Formula	Symmetry	System	Method	Remark	Result
alpha-quartz SiO2	P3221	Au on Si's site, charge 0, spin 1/2, about C1 symmetry, nucleus: O with 1 Si at 1.61 Å and 1 Au at 1.92 Å, part of the defect, 2.64 Å from the atom with the most spin	PBEsol on HSE06 geometries	-	¹⁷O Fermi contact term -2.28 MHz; ¹⁷O anisotropic HFCC A$_{aniso}$ (A∥ = A$_{iso}$ + 2A_aniso) -5.55 MHz; eQV_zz/h at the ¹⁷O nucleus -7.83 MHz; integrated spin magnetization in the atom's Voronoi volume 0.035 electrons
monoclinic HfO$_{2}$	-	Mo interstitial (Mo$_\text{i}$), charge +3, spin 1/2, about C1 symmetry, nucleus: O with 3 Hf at 2.12 to 2.38 Å and 1 Mo at 2.15 Å, 2.15 Å from the atom with the most spin	r²SCAN on HSE06 geometries	in a test radical the isotropic part was over 25% off the all-electron value	¹⁷O Fermi contact term -2.71 MHz; ¹⁷O anisotropic HFCC A$_{aniso}$ (A∥ = A$_{iso}$ + 2A_aniso) -3.73 MHz
sapphire (Al$_{2}$O$_{3}$)	-	vacancy–N complex (VO–NO), charge 0, spin 1/2, about C1 symmetry, nucleus: O with 4 Al at 1.86 to 1.99 Å, 1.94 Å from the atom with the most spin, mean of 2 alike	DFT-HSE06	-	¹⁷O Fermi contact term -17.8 MHz; ¹⁷O anisotropic HFCC A$_{aniso}$ (A∥ = A$_{iso}$ + 2A_aniso) -4.22 MHz; eQV_zz/h at the ¹⁷O nucleus 1.96 MHz; quadrupolar asymmetry parameter η$_{Q}$ 0.57; integrated spin magnetization in the atom's Voronoi volume 0.035 electrons; s-projected spin magnetization within the atom's PAW sphere 0.002 electrons